Simulation summary

## bond cleavage in O₃* yielding O₂* and O* on the (111) facet of Ir after preadsorption of 1.2 C5H4Et per nm², 1.61 nm² cell
r2SCAN+rVV10//rev-vdW-DF2 results
remark: not checked against measurements; an adsorbed state may be short-lived; it may split as it lands
ΔE_rxn (species adsorbed separately): -2.15 eV

## decomposition of surface-bound CHC(O)CHCC to surface-bound CCCHC(C)O and hydrogen adatom on Rh(100)
optB88-vdW//rev-vdW-DF2 results
remark: not checked against measurements
ΔE_rxn (species adsorbed separately): 0.07 eV